Calculated properties

| Compound | Space group | Theory | Remark | Result |
|---|---|---|---|---|
| NdZn11 | Pm-3m | r2SCAN | 4f levels left out | calculated energy gap 0.00 eV |
| LiMg2AlTe4 | I-42m | r2SCAN+rVV10 | - | ρ 3.89 g/cm3; formation energy ΔEcp relative to the most competing phases 4 meV per atom; E_coh 3.30 eV per atom |